Simulation summary

1. CsLi2NbS4 (space group I-42m): DFT (r2SCAN) density ρ 2.89 g/cc, formation energy with respect to competing phases 70 meV per atom, cohesive energy 4.11 eV per atom
2. K2PuCl6 (space group C2/m): r2SCAN+rVV10 density ρ 3.38 g/cc, formation energy with respect to competing phases 9 meV per atom, cohesive energy 3.75 eV per atom
3. CuNiF6 (space group R-3): DFT (r2SCAN) density ρ 4.52 g/cc, cohesive energy 3.52 eV per atom, DOS at E_F 0.33 per eV per atom
4. HfNiGa (space group P-62m): DFT (r2SCAN) density ρ 11.20 g/cc, cohesive energy 5.29 eV per atom, DOS at E_F 0.25 per eV per atom
5. triclinic SnB6O4N4 (space group P1, triclinic): DFT (r2SCAN) density ρ 3.12 g/cc, formation energy with respect to competing phases 55 meV per atom, cohesive energy 6.45 eV per atom
6. tetragonal K2Sr(OH)2Se·6H2O (space group P4mm, tetragonal): r2SCAN+rVV10 density ρ 2.52 g/cc, formation energy with respect to competing phases 11 meV per atom, cohesive energy 3.67 eV per atom
7. PbPtF6 (space group R-3m): r2SCAN+rVV10 density ρ 8.03 g/cc, formation energy with respect to competing phases 15 meV per atom, cohesive energy 3.83 eV per atom [experimental value: density = 7.98 g/cm³ (BaGeF6 type, powder)]
8. rhombohedral Ni3Te2S2 (space group R-3m, rhombohedral): DFT (r2SCAN) density ρ 6.51 g/cc, cohesive energy 3.67 eV per atom, DOS at E_F 0.62 per eV per atom
9. NaLu2AuO4 (space group P-3m1): r2SCAN+rVV10 density ρ 9.33 g/cc, formation energy with respect to competing phases 54 meV per atom, cohesive energy 5.96 eV per atom
10. cubic MgPt3 (space group Pm-3m, cubic): DFT (PBE) density ρ 16.28 g/cc, formation energy with respect to competing phases -58 meV per atom, cohesive energy 5.11 eV per atom, DOS at E_F 1.03 per eV per atom
11. NaCl-type LaS: DFT (r2SCAN) density ρ 5.56 g/cc, formation energy with respect to competing phases -132 meV per atom, cohesive energy 5.88 eV per atom, DOS at E_F 0.59 per eV per atom [experimental value: density = 5.75 g/cm³ (cubic), cohesive energy = 281 kcal/mol (298 K)]
12. orthorhombic LiCo(CN2)2 (space group Pnnm, orthorhombic): DFT (r2SCAN) density ρ 3.26 g/cc, formation energy with respect to competing phases 81 meV per atom, cohesive energy 5.25 eV per atom
13. CsGdHgS3 (space group Cmcm): r2SCAN+rVV10 density ρ 5.72 g/cc, formation energy with respect to competing phases 0 meV per atom, cohesive energy 4.02 eV per atom
14. rhombohedral Ra3CeNiO6 (space group R-3c, rhombohedral): DFT (r2SCAN) density ρ 8.48 g/cc, formation energy with respect to competing phases 32 meV per atom, cohesive energy 5.41 eV per atom
15. hexagonal Ca5Pb3 (space group P63/mcm, hexagonal): DFT (PBE) density ρ 5.07 g/cc, formation energy with respect to competing phases 20 meV per atom, cohesive energy 2.83 eV per atom, DOS at E_F 0.79 per eV per atom
16. CrV2F6 (space group P21/c): r2SCAN+U+rVV10 density ρ 4.00 g/cc, formation energy with respect to competing phases 26 meV per atom